DFT results

1. Hf₄Fe₄Si₇ (I4/mmm, #139): DFT-r2SCAN states at the Fermi level per eV per atom of its element (Hf 5d) 0.46, states at the Fermi level per eV per atom of its element (Fe 3d) 0.59, states at the Fermi level per eV per atom of its element (Si 3p) 0.088
2. Ba₃WO₆ (P1, #1): r2SCAN shifted to the HSE06 gap refractive index at long wavelengths 2.06, electronic permittivity 4.22, refractive index at 589 nm 2.11, birefringence at long wavelengths 0.007, birefringence at 589 nm 0.008, Abbe number 29
3. Rb₃Mg₂I₂Br₅ (I4/mmm, #139): r2SCAN+rVV10 electron mass (in the ab plane) 0.35 m_e, electron mass (along c) 1.3 m_e
4. Sr₂RuTaO₆ (C2/m, #12): DFT-r2SCAN mean spins with what they induce (Ru) 1 μB
5. Dy2HoIn3Te6 (C2/m): DFT-HSE06 (remark: 4f levels left out) theoretical least direct gap 0.89 eV
6. Y₂Pd₃CuGa₄ (P4̄m2, #115): DFT-r2SCAN permittivity at 633 nm (ε1) -11, permittivity at 633 nm (ε2) 9.4
7. Rb₄MnAs₂S₈ (P1̄, #2): r2SCAN+rVV10 electrons per atom (filled shells, As 4p) 2.8, electrons per atom (filled shells, S 3p) 4.8, band centre from the valence band top (filled shells, S 3p) -2.32 eV
8. BaTh(PO₄)₂ (C2, #5): DFT-r2SCAN hole mass (along b) 2.4 m_e, hole mass (at 21° from [10−1]) 3.8 m_e, hole mass (at 16° from [101]) 11 m_e
9. CsAuBrCl₂ (I4/mmm, #139): r2SCAN+rVV10 electron mass (in the ab plane) 0.18 m_e
10. Eu₂InNbO₆ (P2₁/c, #14): DFT-r2SCAN nearest neighbours (Nb–O) 2.01 Å, nearest neighbours (In–O) 2.16 Å, nearest neighbours (Eu–O) 2.45 Å
11. NbV₂Sn (Ama2, #40): DFT-r2SCAN states at the Fermi level 0.75 per eV per atom
12. Ti₂Mn₂Fe₂GeSi (P4̄m2, #115): DFT-r2SCAN reflectance (450 nm) 47 %, reflectance (550 nm) 52 %, reflectance (633 nm) 54 %, reflectance (650 nm) 55 %
13. Fe₆OF₁₁ (Cm, #8): DFT-HSE06 theoretical band gap 1.8 eV
14. RbIn₄Br₅ (I4/m, #87): r2SCAN+rVV10 mean Bader charge (Rb) 0.83 e, mean Bader charge (In) 0.71 e, mean Bader charge (Br) -0.74 e
15. TiVWAl (F-43m): DFT-r2SCAN electrons per atom (filled shells, Ti 3d) 2.9, band centre from the Fermi level (filled shells, Ti 3d) -2.04 eV, electrons per atom (filled shells, V 3d) 3.9, band centre from the Fermi level (filled shells, V 3d) -1.85 eV, electrons per atom (filled shells, W 5d) 5.1, band centre from the Fermi level (filled shells, W 5d) -2.28 eV
16. La₂Rh₃AuAs₄ (P4̄m2, #115): DFT-r2SCAN mean Bader basin volume (La) 21.1 Å³, mean Bader basin volume (Rh) 18.6 Å³, mean Bader basin volume (Au) 21.0 Å³, mean Bader basin volume (As) 18.4 Å³
17. Hf₂RuAu (P4/mmm, #123): DFT-r2SCAN mean Bader charge (Hf) 1.59 e, mean Bader charge (Ru) -1.69 e, mean Bader charge (Au) -1.48 e
18. TaRhGe (P-6m2): DFT-r2SCAN unscreened plasma energy of free electrons 3.07 eV, least unscreened plasma energy over polarisations 2.73 eV, lowest plasmon 22.38 eV, sunlight absorbed by an opaque piece 44 %, daylight through a 10 nm film 17 %, width of hyperbolic range 0.00 eV
19. Ba₂CaGa₂O₆ (I4/mmm, #139): DFT-HSE06 theoretical band gap 2.8 eV
20. AgGeTeS (Cm, #8): r2SCAN+rVV10 theoretical band gap 0.0 eV
21. C₁₆H₂₄O₆ (P1̄, #2): r2SCAN+rVV10 shifted to the HSE06 gap refractive index at 589 nm (at 56° from a) 1.53, refractive index at 589 nm (at 37° from b) 1.67, refractive index at 589 nm (at 48° from c) 1.82
22. ScCmO₄ (P4/mmm, #123): DFT-r2SCAN mean Bader basin volume (Sc) 8.4 Å³, mean Bader basin volume (Cm) 14.0 Å³, mean Bader basin volume (O) 11.9 Å³
23. ZnIn4Ga3 (C2/m): DFT-r2SCAN electrons per atom (filled shells, Ga 4s) 1.2, band centre from the Fermi level (filled shells, Ga 4s) -5.97 eV, electrons per atom (filled shells, Ga 4p) 2.2, band centre from the Fermi level (filled shells, Ga 4p) -3.92 eV
24. CuZn₁₁Mo₁₂O₄₈ (P1, #1): r2SCAN+U volume 14 Å³/atom